At the r2SCAN+rVV10 level, the reaction O-SnCl3* + NH3 → O-SnCl2(NH2)* + HCl (co-reactant's ligand exchange; following O-H* + SnCl4 → O-SnCl3* + HCl; the grafted Sn is bonded to one O of the surface) on OH-terminated α-cristobalite SiO2(101) with 4.9 OH nm⁻² as single silanols (periodic cell with a 1.63 nm² cross section) (remark: so low a frequency is only rough) shows a lower bound on the imaginary barrier frequency ω‡ of 49 cm⁻¹.
According to r2SCAN+rVV10, the etch step (*Ge)2(*GeH)GeCl + H2O(g) → (*Ge)2GeCl(OH) + *GeH2 (H2O breaking the Ge-Ge dimer bond) on dimerized Ge(100)-(2×1) with one terminal Ge-H bond per dimer atom (periodic slab with a lateral area of 1.28 nm²) (remark: so low a frequency is only rough) has a TS imag. freq. (lower limit) of 135 cm⁻¹.